According to PBEsol + Landauer transport, Ni at the Σ3(112)[11̄0] symmetric tilt GB in fcc Rh (substitutional at Rh site, 2.83 solute atoms/nm²) (remark: the same calculation in r2SCAN missed its lab check on pure metals' clean boundaries; the functionals differ widely on the added resistance; what a magnetic solute adds depends strongly on the functional; the functionals differ on the solute's moment; may not be converged; its magnetic state is unsure) has a specific resistance of the spin-up channel of 0.822 fΩ m² and an AR_↓ of 0.822 fΩ m².